First-principles data

r²SCAN+SOC predicts that Y2CoGa8 (space group P4/mmm) (r2SCAN structure) has a mean Fermi velocity of 7.56 ×10⁵ m/s.

PBEsol on HSE06 geometries predicts that a Si_N center in 2H-AlN (charge +1, spin 1, about Cs symmetry, nucleus: N with 4 Al at 1.87 to 1.91 Å, 3.14 Å from the atom with the most spin, mean of 2 alike) has an isotropic ¹⁴N hyperfine coupling a of 5.12 MHz, an axial ¹⁴N hyperfine coupling b (A∥ = a + 2b) of 2.09 MHz, a quadrupole coupling eQVzz/h of ¹⁴N of 0.23 MHz and a net spin on the atom (in its Voronoi cell) of 0.080 electrons.

r²SCAN+rVV10 predicts that polar orthorhombic (Pca21) ZrO2 with Ba on 3.12% of the cation sites and compensating vacancies on 1.56% of the O sites ((001) film at -1% biaxial strain, one quasi-random Zr31BaO63 cell) has a mean Born effective charge of Ba of 2.87 e, a mean Born effective charge of Zr of 5.36 e and a mean Born effective charge of O of -2.68 e.

r²SCAN+rVV10 predicts that the reaction AlMe2(OiPr) → AlMe(OiPr)* + Me* (AlMe2(OiPr) = isopropoxodimethylaluminium) on W(110) (clean surface) (1.13 nm² cell) (remark: this method missed its lab check on barriers; an unconfirmed saddle) has an activation barrier (from the adsorbed state) of 0.02 eV and a transition-state energy (relative to the separated reactants) of -2.98 eV.

r²SCAN-D4//PBE0-D3(BJ) gives the gas-phase reaction GaH2(iPr) → GaH + C3H8 (remark: not checked against measurements) an activation enthalpy at 298 K (one step) of 190.1 kJ/mol.

LAK on r²SCAN geometries gives an In atom (bonded to 6 O; 3.00 Å from the defect) at interstitial H (charge +1; as a hydroxyl; nearest metals Ga at 2.3 Å, Ga at 2.3 Å, Zn at 2.5 Å, In at 2.9 Å and In at 3.0 Å) in reduced-density amorphous InGaZnO4 (ρ = 5.53 g cm⁻³) (remark: such values missed their lab check, which had only other elements; a learned potential made the glass; includes a lasting rearrangement of the glass; the sign means little, as η is near 1) a quadrupole coupling C_Q of ¹¹⁵In of 103 MHz.

DD-PBE0 on HSE06 geometries gives a F_i-H_i pair in baddeleyite-type HfO2 (charge +1, spin 1/2, about C1 symmetry, nucleus: O with 3 Hf at 2.07 to 2.16 Å and 1 O at 2.23 Å, 2.23 Å from the atom with the most spin) an isotropic ¹⁷O hyperfine coupling a of -52.2 MHz, an axial ¹⁷O hyperfine coupling b (A∥ = a + 2b) of -35.2 MHz, a quadrupole coupling eQVzz/h of ¹⁷O of -3.09 MHz and a net spin on the atom (in its Voronoi cell) of 0.209 electrons.

HSE06 ΔSCF on r²SCAN+rVV10 geometries gives a C atom (in C2F3O2; bonded to 2 O and C) of the adsorbed product of the step OH* + CF3COOH → O2CCF3* + H2O on TiO2(001) (anatase, hydroxylated, terminal OH at 4.7 nm⁻²) (coverage 0.78 per nm²) (remark: its lab check passed, but had no case like this; the real surface's full reconstruction is left out; the product may have lower forms; less sure, as electrons probably drifted into a level that the hole pulls down) a core-level C 1s binding energy (from the vacuum level of the adsorbate-free surface, calibrated to one measured line) of 294.89 eV.

PBE0-D3(BJ)//ωB97X-D3(BJ) predicts that the gas-phase dissociative ionization e⁻ + Cu(nacnac)(PH3) → Cu(PH3) + nacnac⁺ (rearranged) + 2 e⁻ (nacnac: N,N'-dimethyl-2,4-pentanediiminato) (remark: not checked against measurements) has a thermochemical threshold energy at 0 K of 8.39 eV.

DFT-LDA gives wurtzite GaN with Mg on 18.8% of the cation sites and compensating vacancies on 6.25% of the N sites (stress-free, one quasi-random Ga39Mg9N45 cell) (remark: the same calculation in r2SCAN+rVV10 missed its lab check) an optical permittivity perpendicular to c of 6.30 and an optical permittivity along c of 6.41.

r²SCAN ΔSCF on HSE06+D3(BJ) geometries predicts that an O atom (bonded to 1 H at 0.97 Å and 1 Hf at 1.92 Å with an angle of 131°; 1.2 Å into the amorphous HfO2 from the interface) in a stack of non-crystalline HfO2 on top of a single WSe2 monolayer (remark: atoms' shifts narrowly missed their lab check; one small model of the interface) has a core-level O 1s binding-energy shift (relative to the mean line inside the amorphous HfO2) of -0.13 eV.

RPBE gives S substituting for Ni at the coincidence interface of Si-terminated NiSi2(111) with Ti-terminated TiN(111) (one solute atom per 0.88 nm², matched at 7:12 surface cells, rotated by 10.9°, TiN strained by -2.8% and -2.8%) (remark: the same calculation in r2SCAN missed its lab check; an idealized interface, with no sites tried inside the TiN; the conductor would break within itself first) a Rice-Wang change in the work of separation per solute atom (negative if embrittling) (solute on the NiSi2 fracture surface) of -0.89 eV.

r²SCAN+rVV10 gives the reaction SiF4(g) → SiF3* + F* (dissociative adsorption) at the two atoms of one dimer (bare Si and bare Si) on otherwise H-passivated Si(001)-(2 × 1) surface (2.36 nm² cell) (remark: its k-points omit Γ, so the gap may be too wide) a calculated gap of the thin slab with its surface states (before the step) of 1.17 eV, a calculated gap of the thin slab with its surface states (at the transition state) of 1.66 eV and a calculated gap of the thin slab with its surface states (with the products adsorbed) of 1.96 eV.

HISS gives interstitial N2 in an amorphous In–Ga–Zn oxide with atomic ratio In:Ga:Zn = 4:2:3 (at a site beside a void where it rests at charge 0 as an N2 molecule, with N bonded to In at 2.48 Å, and N bonded to no metal, Fermi level at the conduction band minimum, against N2 gas) (remark: a learned potential made the glass; not checked against measurements; without dispersion; one site in one model) a formation energy (charge 0) of 1.18 eV.

RPBE predicts that diffusion of the Al vacancy along the Σ5 (310)[001] symmetric tilt grain boundary in CsCl-type NiAl (remark: not checked against measurements) has a segregation energy from the same defect in bulk NiAl (negative if bound) of -0.73 eV.

ωB97X-D3(BJ) predicts that the gas-phase reaction RuCp2 + C6H5OH → Ru(OC6H5)Cp + CpH (second reactant: a molecular model of a phenolic hydroxyl; surface modeled: an oxidised carbon mask, or a resist) (remark: the new group bends back onto the metal, which a surface may not allow) has a Ru-O distance (new bond in the first product) of 2.03 Å, a Ru-O Mayer bond order (new bond in the first product) of 0.56 and a Hirshfeld charge on the Ru in the first product of 0.34 e.